{"compound": "CuBC4N4", "space_group": "P-43m", "system": "-3% uniaxial strain along [001]", "method": "HSEsol", "softest optical mode frequency at q = 0 (negative if unstable) [cm⁻¹]": 85.04}
{"compound": "V4Al3", "space_group": "I4/mmm", "method": "PET-OMat-S (machine-learned potential)", "remark": "without LO-TO splitting", "highest optical phonon frequency at Γ [cm⁻¹]": 360}
{"compound": "Heusler ScPd2Sn", "method": "r2SCAN+SOC", "electronic density of states near the Fermi level (within about 0.2 eV) [states/eV per atom]": 0.447, "mean magnitude of the group velocity on the Fermi surface [10⁵ m/s]": 5.256}
{"compound": "Li2CrO2", "space_group": "P-3m1", "method": "MACE-MPA-0 (machine-learned potential)", "remark": "not the ground state", "arithmetic mean of the Voigt and Reuss shear moduli [GPa]": 30.15, "Hill Young's modulus E_H [GPa]": 80.73, "elastic stiffness coefficient c11 [GPa]": 181.7, "elastic stiffness coefficient c12 [GPa]": 51.17, "elastic stiffness coefficient c13 [GPa]": 34.37, "elastic stiffness coefficient c33 [GPa]": 152.8}
{"compound": "ZrPt2", "space_group": "Immm", "system": "on the lattice of NbPt2", "method": "HSE06", "computed VBM–CBM gap [eV]": 0.00}
{"compound": "Zr2TiSiO8", "space_group": "Imm2", "method": "PBEsol", "harmonic mean of the directional hole effective masses [m_e]": 1.761}
{"compound": "Na2TlInF6", "space_group": "R3", "system": "+3% shear strain between [0001] and [11-20]", "method": "PBEsol", "ΔE vs. the undeformed cell [meV atom⁻¹]": 0.573, "shearing stress (τ) [GPa]": 0.374}
{"compound": "MgBr2", "space_group": "I-42d", "system": "on the lattice of MgCl2", "method": "PBEsol", "softest optical mode frequency at q = 0 (negative if unstable) [cm⁻¹]": 48.33, "orientationally averaged electronic relative permittivity ε_r,∞": 3.061, "polarization-averaged long-wavelength refractive index": 1.750, "birefringence n_∥ − n_⊥ relative to the optic axis": -0.001}